- sinoite (disilicon dinitride oxide), point defect Bi_Si, μ_tot(q = 0) = 1 μB, μ_tot(q = -1) = 0 μB: r²SCAN (remark: other motions may carry the capture; such barriers missed their lab check, and real ones can be far lower) Marcus capture barrier (electron capture at charge 0) 1.88 eV
- monoclinic hafnium oxide in P2_1/c, no. 14, point defect Fe_i, μ_tot(q = 0) = 2 μB, μ_tot(q = -1) = 1 μB: r²SCAN (remark: from an extrapolated curve; such barriers missed their lab check, and real ones can be far lower) Marcus capture barrier (electron capture at charge 0) 0.03 eV
- InGaZnO4 in P2/m, Al on Ga's site next to interstitial O, with its cations ordered, net spin 0 μB at charge +2 and 1 μB at charge +1: HISS (remark: one vibration describes it poorly; the carrier changes its orbital on the way; from an extrapolated curve; such barriers missed their lab check, and real ones can be far lower) Marcus capture barrier (electron capture at charge +2) 0.06 eV, Marcus capture barrier (hole capture at charge +1) 0.60 eV
- cubic yttrium oxide in Ia-3, no. 206, point defect N_O, μ_tot(q = +3) = 2 μB, μ_tot(q = +2) = 1 μB: r²SCAN (remark: it has rearranged away from the named sites; one charge is never the lowest (negative U); from an extrapolated curve; such barriers missed their lab check, and real ones can be far lower) Marcus capture barrier (electron capture at charge +3) 2.16 eV
- β-gallium oxide in C2/m, no. 12, Li_Ga–V_O complex, 4 O around the Ga site (mean 1.84 Å) and 3 Ga around the O site (mean 1.91 Å), M = 1 μ_B for charge +1, 0 μ_B for charge 0: HSE06 (remark: the carrier changes its orbital on the way; the host also self-traps holes; such barriers missed their lab check, and real ones can be far lower) Marcus capture barrier (hole capture at charge 0) 0.01 eV
- HZO in Pc, no. 7, point defect V_Hf, μ_tot(q = -1) = 1 μB, μ_tot(q = -2) = 0 μB: HISS (remark: the host also self-traps holes; such barriers missed their lab check, and real ones can be far lower) Marcus capture barrier (hole capture at charge -2) 0.09 eV
- sphalerite zinc telluride, point defect Sb_Zn, μ_tot(q = +1) = 0 μB, μ_tot(q = 0) = 1 μB: HSE06 (remark: one vibration describes it poorly; such barriers missed their lab check, and real ones can be far lower) Marcus capture barrier (electron capture at charge +1) 0.01 eV
- quartz (silica) in P3_221, no. 154, Zr_Si–Zr_Si complex, spin-polarized, total moment 0 μB at charge state 0 and 1 μB at charge state -1, not the lowest-energy structure but a metastable one at charge state 0: HSE06 (remark: the same atoms are lower as another defect; the pair isn't bound at some charges; from an extrapolated curve; such barriers missed their lab check, and real ones can be far lower) Marcus capture barrier (electron capture at charge 0) 0.11 eV
- diamond (carbon), point defect Y_C, μ_tot(q = 0) = 1 μB, μ_tot(q = -1) = 0 μB: HSE06 (remark: the carrier changes its orbital on the way; such barriers missed their lab check, and real ones can be far lower) Marcus capture barrier (hole capture at charge -1) 2.17 eV
- α-gallium nitride, Li_Ga–Zn_Ga complex, μ_tot(q = +1) = 2 μB, μ_tot(q = 0) = 1 μB: HSE06 (remark: from an extrapolated curve; such barriers missed their lab check, and real ones can be far lower) Marcus capture barrier (electron capture at charge +1) 0.73 eV, classical capture barrier from the configuration-coordinate curves (hole capture at charge 0) 0.03 eV, Marcus capture barrier (hole capture at charge 0) 0.03 eV
- cubic calcium fluoride, point defect V_F, μ_tot(q = +1) = 0 μB, μ_tot(q = 0) = 1 μB: DD-r²SCAN (remark: such barriers missed their lab check, and real ones can be far lower) Marcus capture barrier (electron capture at charge +1) 0.08 eV
- silicon-I, Zn_Si–F_i complex, μ_tot(q = 0) = 1 μB, μ_tot(q = -1) = 0 μB: DD-r²SCAN (remark: such barriers missed their lab check, and real ones can be far lower) Marcus capture barrier (electron capture at charge 0) 0.49 eV, Marcus capture barrier (hole capture at charge -1) 0.11 eV